Simulation summary

[r²SCAN with spin–orbit coupling] C10H8N4 (space group P-1, #2): valence-band spin-splitting energy = 0.00 meV, spin-splitting parameter α of the valence band = 0.00 eV Å, conduction-band spin splitting = 0.00 meV, SOC-induced spin-splitting parameter α (conduction band) = 0.00 eV Å
[r²SCAN with spin–orbit coupling] caesium peroxide (space group Immm, #71): valence-band spin-splitting energy = 0.00 meV, spin-splitting parameter α of the valence band = 0.00 eV Å, conduction-band spin splitting = 0.00 meV, SOC-induced spin-splitting parameter α (conduction band) = 0.00 eV Å
[r²SCAN with spin–orbit coupling] PbAt2 (space group P6_3mc, #186): valence-band spin-splitting energy = 5 meV, spin-splitting parameter α of the valence band = 0.33 eV Å, conduction-band spin splitting = 3 meV, SOC-induced spin-splitting parameter α (conduction band) = 0.34 eV Å
[r²SCAN with spin–orbit coupling] HgAg2GeTe3Se (space group Cm, #8): valence-band spin-splitting energy = 22 meV, spin-splitting parameter α of the valence band = 1.4 eV Å, conduction-band spin splitting = 21 meV, SOC-induced spin-splitting parameter α (conduction band) = 0.70 eV Å
[r²SCAN with spin–orbit coupling] BeHgTe2 (space group Cm, #8): valence-band spin-splitting energy = 9 meV, spin-splitting parameter α of the valence band = 0.60 eV Å, conduction-band spin splitting = 3 meV, SOC-induced spin-splitting parameter α (conduction band) = 0.29 eV Å
[r²SCAN with spin–orbit coupling] RhScLa2O6 (space group P2_1/c, #14): valence-band spin-splitting energy = 0.00 meV, spin-splitting parameter α of the valence band = 0.00 eV Å, conduction-band spin splitting = 0.00 meV, SOC-induced spin-splitting parameter α (conduction band) = 0.00 eV Å
[r²SCAN with spin–orbit coupling] PbTl3Cs3Br8 (space group R-3m, #166): valence-band spin-splitting energy = 0.00 meV, spin-splitting parameter α of the valence band = 0.00 eV Å, conduction-band spin splitting = 0.00 meV, SOC-induced spin-splitting parameter α (conduction band) = 0.00 eV Å
[r²SCAN with spin–orbit coupling] ScLu3O6 (space group R-3, #148): valence-band spin-splitting energy = 0.00 meV, spin-splitting parameter α of the valence band = 0.00 eV Å, conduction-band spin splitting = 0.00 meV, SOC-induced spin-splitting parameter α (conduction band) = 0.00 eV Å
[r²SCAN with spin–orbit coupling] hafnium(IV) sulfide (space group P2_1/m, #11): valence-band spin-splitting energy = 0.00 meV, spin-splitting parameter α of the valence band = 0.00 eV Å, conduction-band spin splitting = 0.00 meV, SOC-induced spin-splitting parameter α (conduction band) = 0.00 eV Å
[r²SCAN with spin–orbit coupling] Ca2RbIO6 (space group Pnnm, #58): valence-band spin-splitting energy = 0.00 meV, spin-splitting parameter α of the valence band = 0.00 eV Å, conduction-band spin splitting = 0.00 meV, SOC-induced spin-splitting parameter α (conduction band) = 0.00 eV Å
[r²SCAN with spin–orbit coupling] AgTlLi2Cl6 (space group R3, #146): valence-band spin-splitting energy = 29 meV, spin-splitting parameter α of the valence band = 0.27 eV Å, conduction-band spin splitting = 0.00 meV
[r²SCAN with spin–orbit coupling] C32H36Cl2N4O4Ru (space group P-1): valence-band spin-splitting energy = 0.00 meV, spin-splitting parameter α of the valence band = 0.00 eV Å, conduction-band spin splitting = 0.00 meV, SOC-induced spin-splitting parameter α (conduction band) = 0.00 eV Å